Simulation summary

[r²SCAN+rVV10] short-circuited ZrN(111)/Zn0.67Mg0.33O(0001)/ZrN(111) capacitor with a wurtzite film and N-terminated electrodes, 8 cation layers thick, ordered alloy with zigzag minority-cation chains, rock-salt ZrN strained to match the film, abrupt single-domain model, interface with the polarization pointing away from it (remark: not checked against measurements; an electrode reconstructed): N_contacts/A for Mg(film)–Zr(electrode) = 3.7 per nm², smallest interatomic separation between film-side Mg and electrode-side Zr = 3.02 Å, mean contact distance d(Mg_film–Zr_electrode) = 3.02 Å